Calculated properties

With r2SCAN+rVV10, we obtain for a film of Fd-3m MgAl2O4 (110) on Pm-3m NiAl (110) (remark: this method missed its lab check) an ion-clamped dielectric constant of the film perpendicular to its plane of 2.94.
Calculations on a film of I41/amd HfSiO4 (101) on Fm-3m Ir (100) with r2SCAN+rVV10 (remark: this method missed its lab check) yield an ion-clamped dielectric constant of the film perpendicular to its plane of 3.77.
Calculations on a film of P31c Si3N4 (10-10) on Fm-3m NiSi2 (110), which rearranged with r2SCAN+rVV10 (remark: this method missed its lab check) yield an ion-clamped dielectric constant of the film perpendicular to its plane of 4.07.
Calculations on a film of Fm-3m CaF2 (110) on Fm-3m Rh (110) with r2SCAN+rVV10 (remark: this method missed its lab check) yield an ion-clamped dielectric constant of the film perpendicular to its plane of 2.21.
With r2SCAN+rVV10, we obtain for a film of P63/mmc BN (0001) on Fm-3m Ag (111) (remark: this method missed its lab check) an ion-clamped dielectric constant of the film perpendicular to its plane of 2.72.
With r2SCAN+rVV10, we obtain for a film of P63/mmc BN (0001) on Fm-3m CoSi2 (111) (remark: this method missed its lab check) an ion-clamped dielectric constant of the film perpendicular to its plane of 2.73.
With r2SCAN+rVV10, we obtain for I-42m Zr3GeO8(001) on Im-3m Ta(100) (remark: this method missed its lab check) an ion-clamped dielectric constant of the film perpendicular to its plane of 4.56.
Calculations on a film of P63mc AlN (10-10) on Fm-3m Cu (100) with r2SCAN+rVV10 (remark: this method missed its lab check) yield an ion-clamped dielectric constant of the film perpendicular to its plane of 4.20.